First-principles data

* cubic Cu₂ZnZr in Fm3̄m, #225: r²SCAN+D3(BJ) DOS near EF (about ±0.2 eV) 0.304 states/eV per atom, Fermi velocity averaged over the Fermi surface 5.996 10⁵ m/s
* Ru2CoCuAl4, (110) film, about 8 Å thick: r²SCAN DOS near EF (about ±0.2 eV) 0.445 states/eV per atom, spin polarization near EF -7.43 %, largest local magnetic moment (spin contribution) 1.302 μB
* TaCrB4 in P6/mmm: HSE DOS near EF (about ±0.2 eV) 0.160 states/eV per atom, spin polarization near EF 11.96 %, largest local magnetic moment (spin contribution) 2.582 μB
* Y3RhNi in P21/m, (010) surface, 7.9 Å film: HSE DOS near EF (about ±0.2 eV) 0.637 states/eV per atom
* tetragonal CoGe₃Ti₄(101) slab in I4/mcm, #140, 8.8 Å film: HSE DOS near EF (about ±0.2 eV) 0.510 states/eV per atom
* VPtGa in I4mm, (100) surface, 9.7 Å film: r²SCAN DOS near EF (about ±0.2 eV) 0.499 states/eV per atom
* Sc3Te2S2 in C2/m, (010) surface, 9.4 Å film: r²SCAN+SOC DOS near EF (about ±0.2 eV) 0.412 states/eV per atom
* hexagonal CuSc₃Si₂Zn₃(101̄0) slab in P6̄2m, #189, 22.1 Å film: HSE DOS near EF (about ±0.2 eV) 0.277 states/eV per atom
* tetragonal Ag₂AlY₃(110) slab in P4/mmm, #123, 10.1 Å film: DFT-LDA DOS near EF (about ±0.2 eV) 0.974 states/eV per atom
* LaAuZnAs2 in P3m1: r²SCAN DOS near EF (about ±0.2 eV) 0.046 states/eV per atom
* hexagonal Al₃CrGe₂La₃(101̄0) slab in P6̄2m, #189, 18.6 Å film: r²SCAN DOS near EF (about ±0.2 eV) 0.325 states/eV per atom, spin polarization near EF -14.35 %, largest local magnetic moment (spin contribution) 3.568 μB
* tetragonal MoTaV in P4/nmm, #129: GGA-PBEsol DOS near EF (about ±0.2 eV) 1.048 states/eV per atom
* W3Al8, (100) film, about 13 Å thick ({320} on the underlying tetragonal axes): HSE DOS near EF (about ±0.2 eV) 0.351 states/eV per atom
* TaCo2Ni, (0001) film, about 12 Å thick (on the ordered crystal's own axes), with Ir for the outermost Co: HSE DOS near EF (about ±0.2 eV) 0.299 states/eV per atom, spin polarization near EF 0.24 %, largest local magnetic moment (spin contribution) 1.337 μB
* β-Cu₃Ti(100) slab, 4.3 Å film: r²SCAN+D3(BJ) DOS near EF (about ±0.2 eV) 0.961 states/eV per atom
* Hf5RuRh4 in P4/mmm: GAM DOS near EF (about ±0.2 eV) 0.764 states/eV per atom